We ran ωB97X-D3(BJ) on gaseous In(CF3)3⁻ (doublet, anion of: tris(trifluoromethyl)indium) and found that its In-C distance (center to ligand) is 2.266 Å, its smallest C-In-C angle is 105 degrees and its largest C-In-C angle is 106 degrees. We ran ωB97X-D3(BJ) on gaseous In(CF3)3 (name: tris(trifluoromethyl)indium) and found that its In-C distance (center to ligand) is 2.196 Å and its C-In-C angle is 120 degrees. We ran ωB97X-D3(BJ) on gaseous In(CH2Ph)Cl2 (name: (benzyl)dichloroindium) and found that its In-C distance (center to ligand) is 2.130 Å, its In-Cl distance (center to ligand) is 2.313 Å, its C-In-Cl angle is 124 degrees and its Cl-In-Cl angle is 113 degrees. When gaseous InMe2(dmae)⁺ (doublet, cation of: (2-dimethylaminoethoxo)dimethylindium) is calculated with ωB97X-D3(BJ), the In-C distance (center to ligand) is 2.112 Å, the In-O distance is 2.367 Å, the In-N distance is 2.335 Å, the C-In-C angle is 150 degrees, the smallest C-In-N angle is 102 degrees and the largest C-In-N angle is 104 degrees. We ran ωB97X-D3(BJ) on gaseous InMeCl2⁺ (doublet, cation of: dichloro(methyl)indium) and found that its In-C distance is 2.467 Å, its In-Cl distance (center to ligand) is 2.227 Å, its C-In-Cl angle is 102 degrees and its Cl-In-Cl angle is 156 degrees. We ran ωB97X-D3(BJ) on gaseous In(CF3)2⁺ (singlet, cation of: bis(trifluoromethyl)indium) and found that its In-C distance (center to ligand) is 2.200 Å and its C-In-C angle is 180 degrees. We ran ωB97X-D3(BJ) on gaseous InMe3(NCMe)⁻ (doublet, anion of: (acetonitrile)trimethylindium) and found that its In-C distance (center to ligand) is 2.200 Å, its In-N distance is 2.199 Å, its smallest C-In-C angle is 114 degrees, its largest C-In-C angle is 115 degrees, its smallest C-In-N angle is 104 degrees and its largest C-In-N angle is 105 degrees. We ran ωB97X-D3(BJ) on gaseous InMeBr⁺ (singlet, cation of: bromo(methyl)indium) and found that its In-C distance is 2.085 Å, its In-Br distance is 2.338 Å and its Br-In-C angle is 180 degrees. When gaseous InMe(hfac)⁻ (singlet, anion of: (hexafluoroacetylacetonato)(methyl)indium) is calculated with ωB97X-D3(BJ), the In-C distance (center to ligand) is 2.258 Å, the In-O distance (center to ligand) is 2.541 Å, the C-In-O angle is 85 degrees and the O-In-O angle is 72 degrees. When gaseous InMe2(OMe)⁺ (doublet, cation of: methoxodimethylindium) is calculated with ωB97X-D3(BJ), the In-C distance (center to ligand) is 2.087 Å, the In-O distance is 2.337 Å, the C-In-C angle is 167 degrees and the C-In-O angle is 96 degrees. When gaseous InMe(OMe)2⁻ (doublet, anion of: dimethoxo(methyl)indium) is calculated with ωB97X-D3(BJ), the In-C distance (center to ligand) is 2.201 Å, the In-O distance (center to ligand) is 2.089 Å, the C-In-O angle is 106 degrees and the O-In-O angle is 103 degrees. We ran PBE0-D3(BJ) on gaseous InMe2(NSi2H6) (NSi2H6: disilylamido) and found that its In-C distance (centre to ligand) is 2.140 Å, its In-N distance (centre to ligand) is 2.094 Å, its intrinsic atomic orbital charge on the central In is 1.04 e and its Bader charge on the central In is 1.34 e.